Simulation summary

* bare Cu(111) versus amorphous HfO2 with 6.7 OH per nm², initial uptake of methoxo(methyl)bis(methylcyclopentadienyl)hafnium after the inhibitor pyridine (100 Pa; a layer with a one-molecule gap in each cell wherever it stays), precursor at 10 Pa: transition-state theory on r2SCAN+rVV10 (no better than guessing on published processes) (remark: this method missed its lab check on sticking probabilities; first steps on ideal surfaces, not a film's selectivity; one patch of a glass that a learned potential made; the limits are for a further step that takes 1 s or no time; this approach missed its lab check on selectivity; uptake on Cu(111) may be too low; uptake on HfO2 may be too low) lower bound on log10 of the ratio of uptake rates, Cu(111) to HfO2, at 150 °C -22.9, lower bound on log10 of the ratio of uptake rates, Cu(111) to HfO2, at 250 °C -19.6, lower bound on log10 of the ratio of uptake rates, Cu(111) to HfO2, at 350 °C -2.9, upper bound of log_10(r_Cu(111)/r_HfO2), r = uptake rate, at 150 °C -8.6, upper bound of log_10(r_Cu(111)/r_HfO2), r = uptake rate, at 250 °C -6.5, upper bound of log_10(r_Cu(111)/r_HfO2), r = uptake rate, at 350 °C 1.4